First-principles data

When a short-circuited asymmetric capacitor of tetragonal PbTiO<sub>3</sub> (001) (P4mm) on SrRuO<sub>3</sub>(001) with SrO termination, topped by Pd(001) (17 cation planes thick, ending in TiO2, cubic perovskite SrRuO3 and fcc Pd strained to fit the film, abrupt single-domain model, polarized toward the top interface) is calculated with LDA on r2SCAN+rVV10 geometries (remark: not checked against measurements; sensitive to spin; a band edge is near the Fermi level in r2SCAN+rVV10, so carriers may spill into the film), the internal electric field along the film normal (positive along the polarization) is -3.6 MV/cm. When the point defect Tc<sub>Al</sub> in alpha-aluminum oxide (net spin 2 μB at charge +2 and 3 μB at charge +1) is calculated with HISS (remark: such values missed their lab check), the emission bandwidth at 0 K for electron capture by a center of charge +2 is 0.81 eV. When NiI2 adsorbed on Ni/Si-terminated NiSi(010) (axes b < a < c) is calculated with rev-vdW-DF2, the shortest interfacial Ni–Si bond, adsorbate Ni to surface Si is 2.20 Å, the shortest Ni-Ni bond length at the adsorbate/surface interface is 2.56 Å, the shortest interfacial I–Ni bond, adsorbate I to surface Ni is 2.69 Å and the longest Ni-I bond length in the adsorbate is 2.52 Å. We ran RPBE on magnesium fluoride (MgF<sub>2</sub>) (space group #136) (rutile-type structure, in shear on (110) along [001], other stresses relaxed) and found that its τ<sub>true</sub> at shear strain γ = 21% is 8.44 GPa, its τ<sub>true</sub> at shear strain γ = 23.4% is 8.68 GPa, its τ<sub>true</sub> at shear strain γ = 24.5% is 8.66 GPa, its τ<sub>true</sub> at shear strain γ = 25.4% is 8.57 GPa, its τ<sub>true</sub> at shear strain γ = 26.2% is 8.36 GPa and its τ<sub>true</sub> at shear strain γ = 28% is 7.74 GPa. We ran LAK on r2SCAN geometries on an O atom (bonded to 3 In; to 2 In and 1 Zn without the defect; 3.77 Å from the defect) at an O vacancy (charge +2; the missing O was bonded to 1 Ga and 2 Zn; nearest metals Zn at 2.4 Å, Zn at 2.5 Å, Ga at 3.0 Å, Zn at 3.1 Å and Ga at 3.3 Å) in amorphous In-Ga-Zn oxide (In:Ga:Zn = 1:1:2) (remark: such values missed their lab check; a learned potential made the glass) and found that its ¹⁷O quadrupolar coupling constant C_Q is 4.02 MHz. When the aqueous cleavage of the Ge-O bond of Ge(OGeH3)(OH)2-OGeH3 (a cluster model of GeO2) by acid hydrolysis with H3O⁺ (3 further explicit waters, etchant at 1 mol/L, associative path) is calculated with r2SCAN-D4/SMD//B3LYP-D4 (remark: this method missed its lab check; probably too high, as the hydronium must stay beside the bond), the largest free energy barrier at 25 °C measured from the reactants or any preceding minimum is 41.6 kJ/mol and the log10 of the Eyring rate constant per bond (s⁻¹) at 25 °C and 1 M etchant is 5.5. We ran RPBE//r2SCAN+rVV10 on the removal of one surface atom as H2O(g) on rearranged fluorinated m-HfO<sub>2</sub>(-111) with surface F, after HF adsorption to a coverage of 4.6 nm⁻² (1.31 nm² cell) (remark: not checked against measurements; a rebuilt layer, which a real surface needn't reach; an upper bound) and found that its energy required for removal at the least strongly held site found, any ligands being taken from the surface is 0.41 eV. When the ligand redistribution HfHI<sub>3</sub>(g) + AlH<sub>3</sub>(g) → HfH<sub>2</sub>I<sub>2</sub>(g) + AlH<sub>2</sub>I(g) is calculated with PBE0-D3(BJ)//ωB97X-D3(BJ) (remark: not checked against measurements), the 298 K reaction enthalpy is 47.4 kJ/mol.